Simulation summary

compound, case, theory, remark, average surface M–O_2c bond length [angstrom], ⟨q_Bader⟩ of surface O_2c [e], average surface M–O_3c bond length [angstrom], ⟨q_Bader⟩ of surface O_3c [e], average surface M–O_4c bond length [angstrom], ⟨q_Bader⟩ of surface O_4c [e]
"substrate-free Hf0.5Zr0.5O2 film 3 cation layers thick, cut parallel to the (111) plane of the monoclinic P21/c crystal", "ordering: alternating Hf/Zr planes, in-plane lattice: relaxed, areas: as cut, adsorbates: none", r2SCAN+rVV10, not checked against measurements, 1.99, -1.25, 2.13, -1.33, 2.20, -1.35